First-principles data

Y2GaSbO7 (Imma) by DFT-r2SCAN => electrons per atom (filled shells, Y 4d) 1.1, band centre from the valence band top (filled shells, Y 4d) -3.01 eV, electrons per atom (filled shells, Ga 4s) 0.5, band centre from the valence band top (filled shells, Ga 4s) -5.44 eV, electrons per atom (filled shells, Ga 4p) 0.7, band centre from the valence band top (filled shells, Ga 4p) -3.48 eV